First-principles data

monoclinic HfO2(001) between TaC(001) electrodes, O atom (bonded to 3 Hf at 2.06 to 2.14 Å; 5.4 Å into the monoclinic HfO2(001) from the electrode's outer plane) in a stack
functional: r2SCAN ΔSCF
remark: atoms' shifts narrowly missed their lab check; one small model of the interface; the shift's zero is unsure by a few tenths of an eV
O 1s core-electron binding energy shift (ΔCEBE), zeroed at the mean 3 to 5.5 Å from the metal in the monoclinic HfO2(001) layer: -0.30 eV

cubic rocksalt (B1) GaN with calcium and zirconium substituting 25% and 25% of the cations, respectively, zero pressure, one Ga24Ca12Zr12N48 SQS
functional: GGA-PBEsol
remark: the same calculation in r2SCAN+rVV10 missed its lab check
energy difference from the wurtzite phase, E − E_wurtzite: 121.5 meV per formula unit

AlN in P63mc, hexagonal, Mg substituting for Al at an a-type threading edge dislocation (TED), Burgers vector 1/3⟨11-20⟩, line along [0001], glide plane (1-100), core structure: 4 ring, one defect per 10.0 Å of line
functional: r²SCAN
d_min(Mg–X) in bulk, X = any neighboring atom, charge state -1: 2.02 Å
Löwdin atomic charge on Mg in the bulk (q = -1): 1.65 e

loss of H⁺ from [Sr(OH)(H2O)7]⁺ to give [Sr(OH)2(H2O)6] in water
functional: PBE0-D3(BJ)/SMD//B3LYP-D4 with 12 explicit outer waters
remark: the same calculation in ωB97M-V/SMD missed its lab check; the method's mean absolute error on like measurements is 2.2 log units
acid ionization constant (pK_a) at 25 °C: 10.9

amorphous SiO2 surface at a coverage of 4.1 OH per nm², O atom (in O2S; bonded to S) of reacted SO2 (inserted into a surface Si-O bond), adsorption density 0.69 nm⁻²
functional: r2SCAN+rVV10
remark: one small patch, and a learned potential made the glass; the surface is metastable, as it has a lower form; other products may be lower
oxygen–sulfur bond length: 1.45 Å
height above the topmost non-hydrogen atom of the adsorbate-free surface: 0.6 Å

NiSi in Pnma, orthorhombic, structure type: MnP, cell edges: b < a < c, loading: [001] compression, stress state: uniaxial
functional: RPBE
remark: the structure may change to another form before the highest stress; not well converged with the k-mesh, so an early peak may not be real
compressive Cauchy stress at a compressive strain of 15.5%: 10.0 GPa
compressive Cauchy stress at a compressive strain of 16%: 10.1 GPa
compressive Cauchy stress at a compressive strain of 18%: 12.0 GPa
compressive Cauchy stress at a compressive strain of 20%: 15.5 GPa
compressive Cauchy stress at a compressive strain of 21%: 16.8 GPa
compressive Cauchy stress at a compressive strain of 21.5%: 16.7 GPa

a-InGaZnO4 (cooling rate 3 K/ps), O atom (neighbours Ga at 1.96 Å (which has 5 O), Zn at 2.00 Å (4 O), In at 2.08 Å (4 O); 2.62 Å from the defect) at an O vacancy holding one H (charge +1; as H on metal; the missing O was bonded to 1 Ga and 2 Zn; nearest metals Ga at 1.5 Å, Zn at 2.0 Å, Zn at 2.6 Å, Ga at 2.9 Å and Ga at 2.9 Å)
functional: LAK on r2SCAN geometries
remark: such values missed their lab check; a learned potential made the glass; includes a lasting rearrangement of the glass; the sign means little, as η is near 1
¹⁷O quadrupole coupling C_Q (eQV_zz/h): 4.21 MHz
electric field gradient asymmetry parameter: 0.94

gas-phase reaction Ir(Me-amd)(CO)2 + NH3 → Ir(NH2)(CO)2 + HMe-amd, Me-amd: N,N'-dimethylacetamidinato
functional: transition-state theory on r2SCAN-D4//PBE0-D3(BJ)
remark: not checked against measurements; the saddle lies below the separated products; the reactants first form a complex; the barrier from the reactants' complex may be much higher
log10 of the rate per molecule in s⁻¹ at a co-reactant partial pressure of 100 Pa and 200 °C: -3.9
log10 of the rate per molecule in s⁻¹ at a co-reactant partial pressure of 100 Pa and 300 °C: -1.7
log10 of the rate per molecule in s⁻¹ at a co-reactant partial pressure of 100 Pa and 400 °C: -0.1